MgSc4ZnO8 (R3m), B substituting for Zn, 1 in 4 by r2SCAN -> substitution energy 2.0 eV
TaW3Mo4 (Pmmm), V substituting for W (site 2 of 2), 1 in 12 by r²SCAN+SOC -> substitution energy -0.2 eV
titanium cobalt germanide (TiCoGe) (Pnma), Si(Ge) center, sublattice concentration 1/8 by BEEF-vdW -> substitution energy -0.6 eV
delafossite AgInO2 (R-3m), Y(Ag) center, sublattice concentration 1/16 by r2SCAN (remark: doubtful) -> substitution energy -3.5 eV
Ni4Cu3In3 (P-3m1), Au substituting for Cu (6-fold site), 1 in 9 by PBEsol -> substitution energy -0.3 eV
Sc3GaCN (P-3m1), Ge(Ga) center, sublattice concentration 1/6 by SevenNet-l3i5 (machine-learned potential) -> substitution energy -0.4 eV
titanium nickel antimonide (Ti2Ni9Sb) (P4/mmm), Pb(Sb) center, sublattice concentration 1/4 by PBEsol -> substitution energy 1.1 eV
As2SSe2 (C2/m), I(Se) center (3-fold site), sublattice concentration 1/12 by rVV10 -> substitution energy 0.0 eV
In5P2Sb3 (Cm), Pb(In) center (site 3 of 5), sublattice concentration 1/15 by HSE06 (remark: doubtful: it includes the strain energy of another functional's geometry) -> substitution energy 1.2 eV
Mg-Au-Sn compound Mg4AuSn (R-3m), Mn(Mg) center (10-fold site), sublattice concentration 1/16 by r²SCAN+rVV10 -> substitution energy 0.6 eV
protactinium phosphide (PaP2) (P4/nmm), Sr(Pa) center, sublattice concentration 1/8 by MACE-MPA-0 (machine-learned potential) -> substitution energy 1.7 eV
Ca-Au-Al compound CaAu8Al4 (C2/m), Ge(Al) center, sublattice concentration 1/8 by HSE06 -> substitution energy 1.3 eV
Sr3GeO (Imma), Si substituting for Ge, 1 in 8 by SevenNet-l3i5 (machine-learned potential) -> substitution energy 0.5 eV
HfPd9Zn2 (P4/mmm), Ag substituting for Pd (site 2 of 4), 1 in 36 by HSE06 (remark: doubtful: it includes the strain energy of another functional's geometry) -> substitution energy 0.0 eV
Cd4Zn4SSe7 (Pm), Hg substituting for Cd (site 4 of 4), 1 in 8 by r2SCAN -> substitution energy 1.1 eV
V-Pt compound VPt3 (Pm-3m), Ti(V) center, sublattice concentration 1/8 by r2SCAN (remark: doubtful: it includes the strain energy of another functional's geometry) -> substitution energy -1.6 eV
Ti4Co7Ge6 (Im-3m), As substituting for Ge, 1 in 12 by LDA (remark: doubtful: it includes the strain energy of another functional's geometry) -> substitution energy -0.2 eV
Mg2Zn3Se2Te3 (Cm), Cu(Zn) center (site 1 of 3), sublattice concentration 1/9 by HSE06 -> substitution energy 1.4 eV
Ta-Pt compound Ta4Pt (I4/m), Ni(Pt) center, sublattice concentration 1/5 by r2SCAN -> substitution energy 1.6 eV
Ti-Co-Ga compound TiCo2Ga (Fm-3m), Nb(Ti) center, sublattice concentration 1/8 by MACE-MPA-0 (machine-learned potential) -> substitution energy 0.9 eV
In4NP2As (Pm), Sn substituting for As, 1 in 4 by HSE06 (remark: doubtful: it includes the strain energy of another functional's geometry) -> substitution energy 1.9 eV
FeGe2 (I4/mcm), Pd substituting for Ge, 1 in 16 by LDA (remark: doubtful: it includes the strain energy of another functional's geometry) -> substitution energy 0.4 eV
ilmenite CdSnO3 (R-3), Ru(Sn) center, sublattice concentration 1/8 by PET-OMat-S (machine-learned potential) -> substitution energy 2.6 eV
Co (Fm-3m), Ca substituting for Co, 1 in 27 by PBEsol -> substitution energy 2.6 eV